DFT results

InTi$_4$GeC$_2$ (P$\bar{6}$m2, #187) by DFT-r2SCAN → Im ε$_{inter}$ at ħω = 3 eV 13, Im ε$_{inter}$ at ħω = 5 eV 11
Pt$_3$Co$_2$ (I4/mmm, #139) by DFT-r2SCAN → V$_{zz}$ at the Co nucleus -5.81 ×10²¹ V/m², asymmetry parameter of the electric field gradient at Co 0.00, size of the Co NMR quadrupolar coupling C$_Q$ 59.0 MHz, highest nuclear quadrupole resonance frequency of cobalt 12.6 MHz
RuAsSe (P2$_1$, #4) by r²SCAN shifted to the HSE06 gap → long-wavelength limit of the optical refractive index n$_∞$ 3.94, ion-clamped dielectric constant 15.5, real part of the complex refractive index at 589 nm 4.83, static electronic birefringence 0.237, double refraction for 589 nm light 0.239, photon energy hν at the 1 per micron onset of direct absorption 1.91 eV
CrHg$_3$O$_5$ (Pca2$_1$, #29) by r²SCAN+U → computed E$_g$ (direct) 1.94 eV, computed SOC-corrected band gap 1.94 eV, computed minimum direct band gap with spin-orbit coupling 1.94 eV